Compound & System & Theory & Remark & Mean energy of the Ce f level in the conduction band (above the valence band edge) [eV] & Bottom of the Ce f level in the conduction band (above the valence band edge) [eV] & Top of the Ce f level in the conduction band (above the valence band edge) [eV] & Filling of the Ce f level in the conduction band [%] & Share on Ce of the Ce f level in the conduction band [%] \\
\hline
rutile GeO$_{2}$ (P42/mnm) with Ce at 4.17% of the Ge positions and a dopant density of 1.5 × 10²¹ /cm³ & periodic array of neutral dopants, at the undoped r2SCAN lattice, site symmetry mmm, no spin-orbit coupling & TASK on r2SCAN geometries & not checked against measurements; another form is close in energy, and other methods may prefer it & 3.71 & 3.52 & 3.86 & 0.0 & 90 \\
rutile GeO$_{2}$ (P42/mnm) with Ce at 6.25% of the Ge positions and a dopant density of 2.2 × 10²¹ /cm³ & periodic array of neutral dopants, at the undoped r2SCAN lattice, site symmetry mmm, no spin-orbit coupling & LAK on r2SCAN geometries & not checked against measurements; another form is close in energy, and other methods may prefer it & 3.45 & 3.13 & 4.03 & 0.0 & 92 \\